DFT results

Q: What does PBE+D3(BJ) give for an isolated sheet of MoSSe (No. 8) (1 ML) (remark: doubtful)?
A: The ionisation energy is 5.38 eV.

Q: What does DFT-r2SCAN give for the (100) facet of ordered KCl0.6Br0.4 (No. 12) (t_film = 13.3 Å)?
A: The ionisation energy is 6.58 eV.